First-principles data

Crystal  Space group  Functional  Remark  Bulk over shear modulus  Longitudinal sound speed [km/s]  Transverse sound speed [km/s]  Mean sound speed [km/s]  Debye temperature [K]  Minimum lattice thermal conductivity [W/(m K)]
Pd$_5$AlGe  P4/mmm  r²SCAN  metallic, and in good metals electrons carry most of the heat  2.71  5.10  2.54  2.85  342  0.92
Ba$_3$Al$_3$Si$_2$  Cmcm  r²SCAN  metallic, and in good metals electrons carry most of the heat  1.31  4.58  2.81  3.11  298  0.59
Ca$_5$Al$_2$Sb  I4/mcm  r²SCAN  metallic, and in good metals electrons carry most of the heat  1.63  4.83  2.81  3.11  296  0.59
C$_{12}$H$_{12}$F$_4$O$_8$Zn  P$\bar{1}$  r2SCAN+rVV10  -  1.78  3.89  2.21  2.45  344  1.0
Ba$_2$Zn$_3$AlSn$_4$  P$\bar{4}$m2  r²SCAN  metallic, and in good metals electrons carry most of the heat  1.73  3.79  2.16  2.40  242  0.51
TiPdAs  P$\bar{6}$2m  r²SCAN  metallic, and in good metals electrons carry most of the heat  2.37  5.42  2.82  3.15  374  0.98
BiIn$_3$Te$_4$  Immm  r2SCAN+rVV10  metallic, and in good metals electrons carry most of the heat  3.27  3.04  1.42  1.59  151  0.33
W$_2$NCl$_8$  P$\bar{1}$  r2SCAN+U+rVV10  -  1.62  2.56  1.49  1.65  170  0.37
Sr$_3$NbV$_2$O$_9$  P2  r2SCAN+U  -  1.64  7.56  4.38  4.87  631  1.7
dimolybdenum phosphide  P2$_1$/m  r²SCAN  metallic, and in good metals electrons carry most of the heat  1.85  7.12  3.99  4.44  538  1.4
V6MnCo  P4/mmm  r²SCAN  metallic, and in good metals electrons carry most of the heat  2.14  6.12  3.28  3.67  471  1.3
Au$_5$InBi  P4/mmm  r²SCAN  metallic, and in good metals electrons carry most of the heat  6.78  2.87  1.01  1.15  124  0.36
Sr2Rh3ZnGa4  P-4m2  r²SCAN  metallic, and in good metals electrons carry most of the heat  3.71  4.21  1.88  2.12  235  0.62
YScNiRu  P4mm  r²SCAN  metallic, and in good metals electrons carry most of the heat  2.16  5.20  2.78  3.10  355  0.88
ZrAgIn  P-6m2  r²SCAN  metallic, and in good metals electrons carry most of the heat  1.88  4.55  2.54  2.83  307  0.71
AlPSe$_2$S$_2$  P1  r2SCAN+rVV10  -  1.59  3.97  2.32  2.57  265  0.58
TaCrSi$_4$  C2/m  r²SCAN  metallic, and in good metals electrons carry most of the heat  1.37  7.31  4.44  4.91  620  1.6
Ag$_4$BiP$_{10}$  R3m  r²SCAN  metallic, and in good metals electrons carry most of the heat  2.37  4.31  2.24  2.51  271  0.64
BaZr(AsO$_4$)$_2$  C2/m  r²SCAN  -  1.59  4.66  2.73  3.02  357  0.88
Pt$_5$GaP  P4/mmm  r²SCAN  metallic, and in good metals electrons carry most of the heat  3.21  4.45  2.09  2.35  283  0.79
Ho$_5$Ni$_2$Sb  I4/mcm  r²SCAN  metallic, and in good metals electrons carry most of the heat  2.74  3.34  1.66  1.86  193  0.45
Co$_2$Fe$_3$Ti(PO$_4$)$_6$  R3  r2SCAN+U  -  2.72  7.52  3.74  4.19  546  1.6
ordered In$_{0.5}$Al$_{0.5}$S  C2/c  r2SCAN+rVV10  -  1.98  3.55  1.95  2.18  225  0.50
MgFeP2O7  P-1  r2SCAN+U  -  1.92  7.43  4.12  4.59  614  1.8